NiCo2TiSi2 (Pmn2_1, orthorhombic)
functional: r2SCAN
length of lattice vector a: 3.612 Å
cell parameter along the b axis: 5.813 Å
c lattice constant: 6.781 Å

SnPb4Se4Te (Cm, monoclinic)
functional: r2SCAN
length of lattice vector a: 7.616 Å
cell parameter along the b axis: 4.397 Å
c lattice constant: 18.12 Å

ordered Ta0.25Nb0.75Mo (Pmmm, orthorhombic)
functional: r2SCAN
length of lattice vector a: 3.216 Å
cell parameter along the b axis: 4.554 Å
c lattice constant: 9.105 Å

Ta2Nb2W7Mo (P3m1), Ti substituting for Nb (14-fold site), 1 in 6
functional: r2SCAN
length of lattice vector a: 4.530 Å
c lattice constant: 11.07 Å
mean dopant–neighbour distance over the 14 closest atoms: 2.951 Å
ΔV/V (per-atom volumes): -0.385 %

MgC2 (P4_2/mnm, tetragonal), zirconium incorporated on the magnesium sublattice (Zr_Mg), 1/16 substitution
functional: HSE06
length of lattice vector a: 3.936 Å
c lattice constant: 4.923 Å
mean dopant–neighbour distance over the 2 closest atoms: 2.260 Å
ΔV/V (per-atom volumes): -0.097 %

Al2GaAsSb2 (P3m1, trigonal), zinc incorporated on the aluminum sublattice (Zn_Al) (site 1 of 4), 1/16 substitution
functional: r2SCAN
length of lattice vector a: 4.221 Å
c lattice constant: 21.02 Å
mean dopant–neighbour distance over the 4 closest atoms: 2.522 Å
ΔV/V (per-atom volumes): -0.314 %

Y5Ir3 (Cc), Lu substituting for Y (5-fold site), 1 in 20
functional: r2SCAN
length of lattice vector a: 12.67 Å
cell parameter along the b axis: 10.99 Å
c lattice constant: 6.259 Å
mean dopant–neighbour distance over the 5 closest atoms: 2.948 Å
ΔV/V (per-atom volumes): -0.388 %

In6P3AsSb2 (Pm, monoclinic), silicon incorporated on the phosphorus sublattice (Si_P) (site 2 of 3), 1/6 substitution
functional: r2SCAN
length of lattice vector a: 7.627 Å
cell parameter along the b axis: 4.284 Å
c lattice constant: 10.74 Å
mean dopant–neighbour distance over the 4 closest atoms: 2.583 Å
ΔV/V (per-atom volumes): 0.336 %

LaMgNaTeO6 (P2_1/m, monoclinic), lithium incorporated on the sodium sublattice (Li_Na), 1/4 substitution
functional: PBEsol
length of lattice vector a: 5.560 Å
cell parameter along the b axis: 5.528 Å
c lattice constant: 7.838 Å
mean dopant–neighbour distance over the 7 closest atoms: 2.525 Å
ΔV/V (per-atom volumes): -0.462 %

ordered Cd0.75Hg0.25Te (I-42m, tetragonal), aluminum incorporated on the cadmium sublattice (Al_Cd) (site 2 of 2), 1/15 substitution
functional: r2SCAN
length of lattice vector a: 6.554 Å
c lattice constant: 13.15 Å
mean dopant–neighbour distance over the 4 closest atoms: 2.662 Å
ΔV/V (per-atom volumes): -0.012 %

Al2CaO4 (P2_1/m, monoclinic), platinum incorporated on the aluminum sublattice (Pt_Al) (site 2 of 2), doped with 6.25% platinum
functional: r2SCAN
length of lattice vector a: 5.578 Å
cell parameter along the b axis: 3.830 Å
c lattice constant: 7.054 Å
mean dopant–neighbour distance over the 6 closest atoms: 2.068 Å
ΔV/V (per-atom volumes): 2.212 %

MoZrTi2C4 (R3m, rhombohedral), scandium incorporated on the zirconium sublattice (Sc_Zr), 1/4 substitution
functional: r2SCAN
length of lattice vector a: 3.120 Å
c lattice constant: 30.77 Å
mean dopant–neighbour distance over the 6 closest atoms: 2.285 Å
ΔV/V (per-atom volumes): -0.500 %